Task: estimate the GGA-PBEsol result for Ni substituting for Co in Ru3CoRh2Al6 (Cmmm) (1 in 4) (remark: doubtful: it relaxed to a cell whose proportions differ from the given one's by over 8%).
Answer: substitution energy -0.32 eV

Q: What does r²SCAN give for Tl_Hg in Ag₂HgGeTe₄ (I4̄) (site fraction 1/4)?
A: The substitution energy is 0.45 eV.

Task: estimate the vdW-DF2 result for Ti substituting for Sn in Zn2SnSe4 (I-42m) (1 in 5) (remark: doubtful: it includes the strain energy of another functional's geometry).
Answer: substitution energy -2.02 eV

Task: estimate the r²SCAN+SOC result for Bi_Se (next to 6 Sn) in Sn₂GeSeTe₂ (P3m1) (site fraction 1/6) (remark: doubtful: it includes the strain energy of another functional's geometry).
Answer: substitution energy 1.37 eV

Task: estimate the r²SCAN result for La_Sc (next to 10 Cu and 8 Ni) in Sc₂Ni₅Cu₅ (Pmmm) (site fraction 1/4).
Answer: substitution energy -0.13 eV

Task: estimate the r²SCAN result for Zn_Ge in V₆GeSb (Pm3̄) (site fraction 1/4).
Answer: substitution energy 1.92 eV

Task: estimate the r²SCAN result for In_Ag in Ti₃AgCu₄ (Pmm2) (site fraction 1/4).
Answer: substitution energy -0.28 eV

Q: What does HSE give for Fe substituting for Sn in La2Sn2O7 (Fd-3m) (1 in 8)?
A: The substitution energy is 2.26 eV.

Task: estimate the optPBE-vdW result for S substituting for N (site 2 of 2) in Ta2N (P-31m) (1 in 9) (remark: doubtful: it includes the strain energy of another functional's geometry).
Answer: substitution energy 3.06 eV

Task: estimate the r²SCAN result for Au_Al in Pd₂Al (Pnma) (site fraction 1/8) (remark: doubtful: it includes the strain energy of another functional's geometry).
Answer: substitution energy 2.41 eV

Task: estimate the GAM result for Ge_Ga in Zr₆GaBi (Pm3̄) (site fraction 1/4) (remark: doubtful: it includes the strain energy of another functional's geometry).
Answer: substitution energy 0.01 eV

Q: What does LAK give for Nb_Ta (site 2 of 2) in K₂BaTa₃O₉ (P3̄m1) (site fraction 1/6) (remark: doubtful: it includes the strain energy of another functional's geometry)?
A: The substitution energy is 0.34 eV.